Simulation summary

| Crystal | Space group | Functional | Number of electrons in occupied 5p states per Ba atom | Normalized first moment of the occupied Ba 5p projected density of states about E_F [eV] | Number of electrons in occupied 5s states per In atom | Normalized first moment of the occupied In 5s projected density of states about E_F [eV] | Number of electrons in occupied 5p states per In atom | Normalized first moment of the occupied In 5p projected density of states about E_F [eV] |
|---|---|---|---|---|---|---|---|---|
| BaIn4Sn3 | #123 | r²SCAN | 6.0 | -14.71 | 1.3 | -5.30 | 1.9 | -3.40 |